DFT results

compound  system  functional  remark  result
amorphous InGaZnO4  O atom (neighbours Ga at 1.89 Å (which has 4 O), Ga at 2.04 Å (5 O), Zn at 2.08 Å (4 O), Zn at 2.16 Å (4 O); 3.71 Å from the defect) at an O vacancy (charge +2; the missing O was bonded to 1 Ga and 2 Zn; nearest metals Zn at 2.3 Å, Zn at 3.0 Å, Ga at 3.4 Å, Zn at 3.5 Å and Ga at 3.6 Å)  r²SCAN ΔSCF  not checked against measurements; a learned potential made the glass; includes a lasting rearrangement of the glass; without the cell's charged background, about 0.2 eV higher per unit of positive charge  O 1s BE shift vs. mean O BE of the defect-free film 0.71 eV
methylated amorphous SiO2 (a model of SiOCH), with 2.8 Si-CH3 and 1.4 OH per nm², carrying the product of O-H* + Ru(EtCp)2 → O-Ru(EtCp)* + EtCpH  reaction Ru(EtCp)* + H2 → RuH* + EtCpH, 1.45 nm² cell, gas at 10 Pa  transition-state theory on optB88-vdW//r²SCAN+rVV10  not checked against measurements; one patch of a glass that a learned potential made; the precursor's own reaction is doubtful; the slab may have a lower form  activation energy from the local Arrhenius slope for gaseous product desorption at 250 °C 2.11 eV; log10 of the desorption rate constant of the gaseous product in s⁻¹ at 250 °C -1.2